{"formula": "OH-terminated m-HfO₂(1̄11) (terminal OH: 2.3 nm⁻², bridging OH: 2.3 nm⁻²)", "case": "N atom (bonded to 2 C and Si) of intact adsorbed SiH2(NMe2)2, surface coverage 0.76 nm⁻²", "xc": "r²SCAN on r²SCAN+rVV10 geometries", "remark": "a bond of the surface opens", "ground-state Bader charge of N [e]": -1.55, "Bader charge of N with the core hole (hole charge included) [e]": -1.32, "Bader electron gain ΔN of the adsorbate in response to core ionization (overestimates the transferred charge)": 0.17}
{"formula": "AlN", "case": "gallium substituting for aluminum neighboring an aluminum vacancy (GaAl–VAl), charge -3, atom: N with 2 Al at 1.78 Å and 1 Ga at 1.85 Å, 1.9 Å from the defect", "xc": "r2SCAN meta-GGA", "ground-state Bader charge of N [e]": -2.09, "Δq_Bader(N) relative to the pristine bulk [e]": 0.32}
{"formula": "InP", "case": "magnesium substituting for indium neighboring nitrogen substituting for phosphorus (MgIn–NP), charge -1, atom: N with 1 Mg at 2.10 Å and 3 In at 2.23 Å, part of the defect", "xc": "r2SCAN meta-GGA", "ground-state Bader charge of N [e]": -1.45}
{"formula": "α-cristobalite SiO₂(101) surface with 4.9 single silanol groups per nm²", "case": "N atom (in a molecule with no bond to the surface; bonded to C and W; one of 2 alike) of intact adsorbed W(NtBu)2(NMe2)2, surface coverage 0.61 nm⁻²", "xc": "r²SCAN on r²SCAN+rVV10 geometries", "ground-state Bader charge of N [e]": -1.24, "Bader charge of N with the core hole (hole charge included) [e]": -1.12, "Bader electron gain ΔN of the adsorbate in response to core ionization (overestimates the transferred charge)": 0.07, "highest minus lowest initial-state N 1s core-level shift (CLS) among like atoms [eV]": 0.07}
{"formula": "clean, distorted cubic TaN(100) surface", "case": "N atom (bonded to 2 C and Si, and to Ta of the surface; one of 2 alike) of intact adsorbed SiH(NMe2)3, surface coverage 0.65 nm⁻²", "xc": "r²SCAN on r²SCAN+rVV10 geometries", "remark": "the thin slab distorts; the surface is metastable, as it has a lower form; the hole is probably overscreened in this small cell", "Bader charge of N with the core hole (hole charge included) [e]": -1.27, "Bader electron gain ΔN of the adsorbate in response to core ionization (overestimates the transferred charge)": 0.49}
{"formula": "bare Cu₂O (111) substrate", "case": "N atom (bonded to 2 C and Si, and to Cu of the surface) of intact adsorbed SiMe3(NMe2), surface coverage 0.81 nm⁻²", "xc": "r²SCAN on r²SCAN+rVV10 geometries", "remark": "another termination may be more stable; the surface is metastable, as it has a lower form", "ground-state Bader charge of N [e]": -1.40, "Bader charge of N with the core hole (hole charge included) [e]": -1.28, "Bader electron gain ΔN of the adsorbate in response to core ionization (overestimates the transferred charge)": 0.24}
{"formula": "hexagonal BN", "case": "antisite nitrogen on the boron sublattice neighboring silicon substituting for boron (NB–SiB), +1 charge state, lattice parameters fixed at experimental values", "xc": "r2SCAN meta-GGA", "q_Bader(N) for one atom 0.8 Å from the defect center [e]": -1.54, "q_Bader(N) for one atom 1.4 Å from the defect center [e]": 0.02, "q_Bader(N) for one atom 1.9 Å from the defect center [e]": -1.48, "q_Bader(N) for one atom 2.0 Å from the defect center [e]": -2.26, "average partial charge from Bader analysis of 2 boron atoms 2.2 Å away from the defect center [e]": 2.21, "q_Bader(N) for one atom 2.6 Å from the defect center [e]": -1.46}
{"formula": "(0001)-oriented β-Si₃N₄ with surface concentrations of 6.0 × 10¹⁴ NH₂/cm² and 6.0 × 10¹⁴ NH/cm²", "case": "surface N atom (bonded to H and Si, and to Ta of the adsorbate; accepting an H bond from N, donating an H bond to N; level with the adsorbate-free surface's top heavy atom) beside the adsorbed product of the step N-Ta(NtBu)(NEt2)2* + NH3 → N-Ta(NtBu)(NH2)(NEt2)* + HNEt2 (earlier: Ta(NtBu)(NEt2)3 binds at N-H and loses NEt2 as HNEt2), surface coverage 0.67 nm⁻²", "xc": "r²SCAN on r²SCAN+rVV10 geometries", "remark": "the product may have lower forms", "ground-state Bader charge of N [e]": -1.78, "Bader charge of N with the core hole (hole charge included) [e]": -1.47}
{"formula": "Re", "sg": "P6₃/mmc, hexagonal", "case": "Nᵢ diffusion, at the top of the highest barrier on the 3D diffusion pathway, 4 Re neighboring N", "xc": "r2SCAN meta-GGA", "q_Bader(N) [e]": -1.26, "V_Bader(N) [Å^3]": 7.8}
{"formula": "pristine copper (111) substrate", "case": "N atom (bonded to 2 C and P; one of 3 alike) of intact adsorbed P(NMe2)3, surface coverage 1.14 nm⁻²", "xc": "r²SCAN on r²SCAN+rVV10 geometries", "remark": "the hole is probably overscreened in this small cell", "Bader charge of N with the core hole (hole charge included) [e]": -1.31, "Bader electron gain ΔN of the adsorbate in response to core ionization (overestimates the transferred charge)": 0.55}
{"formula": "am-Ta₂O₅ with a surface OH concentration of 4.7 per nm²", "case": "N atom (in C7H12HfNO; bonded to 2 C and Hf; accepting an H bond from O) of the adsorbed product of the step O-Hf(C5H5)(NMe2)2* + H2O → O-Hf(C5H5)(NMe2)(OH)* + HNMe2 (earlier: HfCp(NMe2)3 binds at O-H and loses NMe2 as HNMe2), surface coverage 0.79 nm⁻²", "xc": "r²SCAN on r²SCAN+rVV10 geometries", "remark": "one small patch, and a learned potential made the glass; the surface is metastable, as it has a lower form; the product may have lower forms", "ground-state Bader charge of N [e]": -1.29, "Bader charge of N with the core hole (hole charge included) [e]": -1.20, "Bader electron gain ΔN of the adsorbate in response to core ionization (overestimates the transferred charge)": 0.19}
{"formula": "one additional N atom incorporated in an amorphous Ru₈₀P₂₀ matrix", "case": "in one cell, at the highest saddle of the easiest endless path, with nearby atoms Ru 1.87, Ru 1.89, Ru 1.95, Ru 2.00 Å away", "xc": "r2SCAN meta-GGA", "remark": "a learned potential made the glass", "Bader atomic charge q(N) [e]": -0.97, "rough estimate of the partial volume of nitrogen [Å^3]": 10.8, "maximum atomic displacement in the host (occurring for Ru) [angstrom]": 0.53}
{"formula": "bare RuAl (110) substrate", "case": "N atom (bonded to 2 H and C, and to Ru of the surface) of intact adsorbed EtNH2, surface coverage 1.00 nm⁻²", "xc": "r²SCAN on r²SCAN+rVV10 geometries", "ground-state Bader charge of N [e]": -1.15, "Bader charge of N with the core hole (hole charge included) [e]": -1.25, "Bader electron gain ΔN of the adsorbate in response to core ionization (overestimates the transferred charge)": 0.44}
{"formula": "pristine cobalt (0001) substrate", "case": "N atom (bonded to 2 C) of intact adsorbed 1,2,4-triazole, surface coverage 1.19 nm⁻²", "xc": "r²SCAN on r²SCAN+rVV10 geometries", "ground-state Bader charge of N [e]": -1.23}
{"formula": "CH₃-terminated Si(111) (one CH₃ per surface Si atom)", "case": "N atom (in N2O; bonded to N, and to C of the surface) of reacted N2O (turned into CH3N2O (with CH3 from the slab, on Si)), surface coverage 0.87 nm⁻²", "xc": "r²SCAN on r²SCAN+rVV10 geometries", "remark": "other products may be lower", "ground-state Bader charge of N [e]": -0.40}
{"formula": "2H-WSe2", "sg": "P63/mmc", "case": "N on Se's site next to Re on W's site, 2H polytype, at the measured lattice, charge 0, atom: N with 2 W at 2.02 Å and 1 Re at 2.03 Å, part of the defect", "xc": "r2SCAN meta-GGA", "ground-state Bader charge of N [e]": -1.18}
{"formula": "NbAl3", "sg": "I4/mmm", "case": "N migration by the interstitial mechanism, at the highest saddle for diffusion in three dimensions, N next to 3 Al and 1 Nb", "xc": "r2SCAN meta-GGA", "q_Bader(N) [e]": -2.24, "V_Bader(N) [Å^3]": 13.3}
{"formula": "GaN", "case": "calcium substituting for gallium neighboring the gallium self-interstitial (Ca_Ga–Gaᵢ), charge +2, atom: N with 3 Ga at 1.87 to 1.96 Å and 1 Ca at 2.09 Å, 2.1 Å from the defect", "xc": "r2SCAN meta-GGA", "ground-state Bader charge of N [e]": -1.64, "Δq_Bader(N) relative to the pristine bulk [e]": -0.03}
{"formula": "adsorbate-free In₂O₃(111) in the bixbyite structure", "case": "N atom (bonded to 2 C and Hf; one of 2 alike) of intact adsorbed Hf(NMe2)4, surface coverage 0.56 nm⁻²", "xc": "r²SCAN on r²SCAN+rVV10 geometries", "ground-state Bader charge of N [e]": -1.27, "Bader charge of N with the core hole (hole charge included) [e]": -1.19, "Bader electron gain ΔN of the adsorbate in response to core ionization (overestimates the transferred charge)": 0.19, "highest minus lowest initial-state N 1s core-level shift (CLS) among like atoms [eV]": 0.16}
{"formula": "hexagonal La2O3", "sg": "P-3m1", "case": "N on O's site next to Si on La's site, charge +2, on the O site with 4 La at 2.37 to 2.45 Å, atom: N with 1 O at 1.54 Å, 1 Si at 1.77 Å and 2 La at 2.61 to 2.66 Å, part of the defect", "xc": "r2SCAN meta-GGA", "ground-state Bader charge of N [e]": -1.23}
{"formula": "bare GaAs (110) substrate", "case": "N atom (bonded to 2 C and Ta, and to Ga of the surface) of intact adsorbed Ta(NMe2)5, surface coverage 0.74 nm⁻²", "xc": "r²SCAN on r²SCAN+rVV10 geometries", "ground-state Bader charge of N [e]": -1.27, "Bader charge of N with the core hole (hole charge included) [e]": -1.20, "Bader electron gain ΔN of the adsorbate in response to core ionization (overestimates the transferred charge)": 0.29}
{"formula": "pristine ruthenium (0001) substrate", "case": "N atom (bonded to 2 C and Mo, and to Ru of the surface) of intact adsorbed Mo(NtBu)2(NMe2)2, surface coverage 0.63 nm⁻²", "xc": "r²SCAN on r²SCAN+rVV10 geometries", "remark": "partly dissociated, with a bond stretched by over 18%", "ground-state Bader charge of N [e]": -1.13, "Bader charge of N with the core hole (hole charge included) [e]": -1.15, "Bader electron gain ΔN of the adsorbate in response to core ionization (overestimates the transferred charge)": 0.71}
{"formula": "bare TiN (100) substrate", "case": "surface N atom (bonded to 5 Ti, and to Si of the adsorbate; 0.3 Å above the adsorbate-free surface's top heavy atom) beside intact adsorbed Si(OEt)4, surface coverage 0.86 nm⁻²", "xc": "r²SCAN on r²SCAN+rVV10 geometries", "ground-state Bader charge of N [e]": -1.97}
{"formula": "bare Pt(111)", "case": "N atom (in C6H18HfN3; bonded to 2 C and Hf, and to Pt of the surface) of the adsorbed product of the step Hf(NMe2)4 → Hf(NMe2)3* + NMe2*, coverage 0.94 per nm²", "xc": "r²SCAN on r²SCAN+rVV10 geometries", "remark": "the program warned about the relaxation's electronic state; the product may have lower forms", "ground-state Bader charge of N [e]": -1.14, "Bader charge of N with the core hole (hole charge included) [e]": -1.16, "Bader electron gain ΔN of the adsorbate in response to core ionization (overestimates the transferred charge)": 0.68}